DFT results

Ag<sub>2</sub>InSb [R-3m] was studied in RPA@r2SCAN, where its formation energy equals 0.1 eV/atom.